C2H3KS3 [P2_1/c] by r2SCAN+rVV10 → intralayer electron effective mass 2.3 m0, n-type DOS effective mass 7.2 m0, conduction-band effective DOS at 300 K 4.9e+20 cm^-3, energy separation to the next conduction band 0.00 eV, hole effective mass mh* 12 m0, in-plane mh* 23 m0
silver magnesium chloride AgMgCl4 [P2_1/c] by r2SCAN+rVV10 → intralayer electron effective mass 9.6 m0, n-type DOS effective mass 10 m0, conduction-band effective DOS at 300 K 8.2e+20 cm^-3, separation between the lowest conduction band and the next one of the same spin 0.00 eV, hole effective mass mh* 4.1 m0, in-plane mh* 3.0 m0
C16H16Ag2F6N2O6S4 [P-1] by r2SCAN+rVV10 → intralayer electron effective mass 2.8 m0, n-type DOS effective mass 6.4 m0, conduction-band effective DOS at 300 K 4.1e+20 cm^-3, energy separation to the next conduction band 0.01 eV, hole effective mass mh* 8.3 m0, in-plane mh* 5.9 m0
UGeSe4 [P2/m] by r2SCAN+rVV10 → intralayer electron effective mass 2.9 m0, n-type DOS effective mass 14 m0, conduction-band effective DOS at 300 K 1.3e+21 cm^-3, energy separation to the next conduction band 0.00 eV, hole effective mass mh* 1.3 m0, in-plane mh* 0.94 m0
ZnIn2TeS3 [P2/m] by r2SCAN+rVV10 → intralayer electron effective mass 0.24 m0, n-type DOS effective mass 0.23 m0, conduction-band effective DOS at 300 K 2.8e+18 cm^-3, energy separation to the next conduction band 0.09 eV, hole effective mass mh* 0.49 m0, in-plane mh* 0.32 m0
BiAlCl6 [P21/c] by r2SCAN+rVV10 → intralayer electron effective mass 3.8 m0, n-type DOS effective mass 5.2 m0, conduction-band effective DOS at 300 K 3e+20 cm^-3, energy separation to the next conduction band 0.00 eV, hole effective mass mh* 22 m0, in-plane mh* 21 m0
C6H12MnN8O2 [C2/c] by r2SCAN+rVV10 → intralayer electron effective mass 3.8 m0, n-type DOS effective mass 5.7 m0, conduction-band effective DOS at 300 K 3.4e+20 cm^-3, separation between the lowest conduction band and the next one of the same spin 0.16 eV, hole effective mass mh* 4.6 m0, in-plane mh* 3.1 m0
lithium silver thorium selenide LiAgThSe3 [Cmcm] by r2SCAN+rVV10 → intralayer electron effective mass 1.2 m0, n-type DOS effective mass 1.2 m0, conduction-band effective DOS at 300 K 3.3e+19 cm^-3, energy separation to the next conduction band 0.00 eV, hole effective mass mh* 0.76 m0, in-plane mh* 2.0 m0
ZrNAt [Pmmn] by r2SCAN+rVV10 → intralayer electron effective mass 0.30 m0, n-type DOS effective mass 1.2 m0, conduction-band effective DOS at 300 K 3.2e+19 cm^-3, energy separation to the next conduction band 1.64 eV, hole effective mass mh* 0.39 m0, in-plane mh* 0.28 m0
GeSbCl [P2/m] by r2SCAN+rVV10 → intralayer electron effective mass 0.21 m0, n-type DOS effective mass 0.37 m0, conduction-band effective DOS at 300 K 5.7e+18 cm^-3, energy separation to the next conduction band 1.38 eV, hole effective mass mh* 0.33 m0, in-plane mh* 0.23 m0
Al2Si2O5(OH)4 [Cc] by r2SCAN+rVV10 → intralayer electron effective mass 0.50 m0, n-type DOS effective mass 0.49 m0, conduction-band effective DOS at 300 K 8.5e+18 cm^-3, energy separation to the next conduction band 0.62 eV, hole effective mass mh* 6.0 m0, in-plane mh* 4.0 m0
Sn2GeS4 [P2_1/c] by r2SCAN+rVV10 → intralayer electron effective mass 0.45 m0, n-type DOS effective mass 0.68 m0, conduction-band effective DOS at 300 K 1.4e+19 cm^-3, energy separation to the next conduction band 0.42 eV, hole effective mass mh* 1.6 m0, in-plane mh* 1.8 m0
NiSeO2 [C2] by r2SCAN+U+rVV10 → intralayer electron effective mass 2.3 m0, n-type DOS effective mass 1.9 m0, conduction-band effective DOS at 300 K 6.5e+19 cm^-3, separation between the lowest conduction band and the next one of the same spin 0.34 eV, hole effective mass mh* 3.2 m0, in-plane mh* 2.3 m0
NiGeS3 [Amm2] by r2SCAN+rVV10 → intralayer electron effective mass 0.53 m0, n-type DOS effective mass 3.5 m0, conduction-band effective DOS at 300 K 1.6e+20 cm^-3, energy separation to the next conduction band 2.16 eV, hole effective mass mh* 2.1 m0, in-plane mh* 1.8 m0
Nb2SiSe4 [P2_1/c] by r2SCAN+rVV10 → intralayer electron effective mass 0.41 m0, n-type DOS effective mass 1.0 m0, conduction-band effective DOS at 300 K 2.6e+19 cm^-3, energy separation to the next conduction band 0.04 eV, hole effective mass mh* 0.85 m0, in-plane mh* 0.62 m0
C4H6CuN8 [P2_1/c] by r2SCAN+rVV10 → intralayer electron effective mass 17 m0, n-type DOS effective mass 7.6 m0, conduction-band effective DOS at 300 K 5.2e+20 cm^-3, separation between the lowest conduction band and the next one of the same spin 0.00 eV, energy separation to the opposite-spin conduction band minimum 2.76 eV, hole effective mass mh* 14 m0
Tl2H2S [C2/m] by r2SCAN+rVV10 → intralayer electron effective mass 0.26 m0, n-type DOS effective mass 0.48 m0, conduction-band effective DOS at 300 K 8.4e+18 cm^-3, energy separation to the next conduction band 1.80 eV, hole effective mass mh* 1.9 m0, in-plane mh* 3.7 m0
CaHBr [Cmcm] by r2SCAN+rVV10 → intralayer electron effective mass 0.59 m0, n-type DOS effective mass 2.0 m0, conduction-band effective DOS at 300 K 7e+19 cm^-3, energy separation to the next conduction band 0.41 eV, hole effective mass mh* 5.0 m0, in-plane mh* 3.8 m0
Li2H4TeO6 [C2/c] by r2SCAN+rVV10 → intralayer electron effective mass 0.58 m0, n-type DOS effective mass 0.55 m0, conduction-band effective DOS at 300 K 1e+19 cm^-3, energy separation to the next conduction band 1.31 eV, hole effective mass mh* 6.1 m0, in-plane mh* 5.4 m0
C10H8AgClN2 [C2/c] by r2SCAN+rVV10 → intralayer electron effective mass 8.1 m0, n-type DOS effective mass 10 m0, conduction-band effective DOS at 300 K 8.5e+20 cm^-3, energy separation to the next conduction band 0.00 eV, hole effective mass mh* 2.2 m0, in-plane mh* 1.5 m0
FeOF [Pmmn] by r2SCAN+U+rVV10 → intralayer electron effective mass 3.3 m0, n-type DOS effective mass 10 m0, conduction-band effective DOS at 300 K 8.1e+20 cm^-3, separation between the lowest conduction band and the next one of the same spin 0.04 eV, hole effective mass mh* 3.6 m0, in-plane mh* 2.8 m0
PaIBr [C2/m] by r2SCAN+rVV10 → intralayer electron effective mass 4.6 m0, n-type DOS effective mass 13 m0, conduction-band effective DOS at 300 K 1.2e+21 cm^-3, separation between the lowest conduction band and the next one of the same spin 0.01 eV, hole effective mass mh* 2.5 m0, in-plane mh* 2.1 m0
HoICl2 [C2/m] by r2SCAN+rVV10 → intralayer electron effective mass 0.88 m0, n-type DOS effective mass 0.98 m0, conduction-band effective DOS at 300 K 2.4e+19 cm^-3, energy separation to the next conduction band 0.40 eV, hole effective mass mh* 6.6 m0, in-plane mh* 15 m0
GeAsS [Pnna] by r2SCAN+rVV10 → intralayer electron effective mass 0.53 m0, n-type DOS effective mass 1.3 m0, conduction-band effective DOS at 300 K 3.8e+19 cm^-3, energy separation to the next conduction band 0.00 eV, hole effective mass mh* 1.2 m0, in-plane mh* 1.3 m0